Simulation summary

formula, symmetry, theory, result
Ca6AgGa, I4/mmm, r2SCAN, silver 4d occupation number per atom 9.9; occupied Ag 4d band center relative to the Fermi level -4.85 eV; gallium 4s occupation number per atom 1.7; occupied Ga 4s band center relative to the Fermi level -5.74 eV; gallium 4p occupation number per atom 3.5; occupied Ga 4p band center relative to the Fermi level -1.18 eV
SrCaAu2As2, #164, r2SCAN, gold 5d occupation number per atom 9.7; occupied Au 5d band center relative to the Fermi level -5.48 eV; arsenic 4s occupation number per atom 1.8; occupied As 4s band center relative to the Fermi level -11.72 eV; arsenic 4p occupation number per atom 4.5; occupied As 4p band center relative to the Fermi level -3.54 eV
La2NiN, #63, r2SCAN, nitrogen 2p occupation number per atom 3.9; occupied N 2p band center relative to the Fermi level -2.72 eV
Bi6TaO12, R-3, r2SCAN, bismuth 6s occupation number per atom 1.7; occupied Bi 6s band center relative to the Fermi level -7.97 eV; bismuth 6p occupation number per atom 1.3; occupied Bi 6p band center relative to the Fermi level -3.57 eV; tantalum 5d occupation number per atom 2.3; occupied Ta 5d band center relative to the Fermi level -3.71 eV
UPtSn, #189, r2SCAN, uranium 6d occupation number per atom 2.5; occupied U 6d band center relative to the Fermi level -3.25 eV; uranium 5f occupation number per atom 3.1; occupied U 5f band center relative to the Fermi level -0.56 eV; platinum 5d occupation number per atom 8.8; occupied Pt 5d band center relative to the Fermi level -4.07 eV
SrTcO4I, #12, r2SCAN+rVV10, technetium 4d occupation number per atom 4.2; occupied Tc 4d band center relative to the valence band maximum -6.29 eV; oxygen 2p occupation number per atom 4.7; occupied O 2p band center relative to the valence band maximum -3.96 eV; iodine 5p occupation number per atom 5.7; occupied I 5p band center relative to the valence band maximum -0.52 eV
Na3NiMn3S8, #166, r2SCAN, nickel 3d occupation number per atom 8.5; occupied Ni 3d band center relative to the Fermi level -2.75 eV; manganese 3d occupation number per atom 5.2; occupied Mn 3d band center relative to the Fermi level -3.60 eV; sulfur 3p occupation number per atom 4.8; occupied S 3p band center relative to the Fermi level -3.36 eV
C20H28AuS6, #2, r2SCAN+rVV10, gold 5d occupation number per atom 9.1; occupied Au 5d band center relative to the Fermi level -5.61 eV; carbon 2p occupation number per atom 3.2; hydrogen 1s occupation number per atom 0.7; occupied H 1s band center relative to the Fermi level -5.73 eV; sulfur 3p occupation number per atom 4.1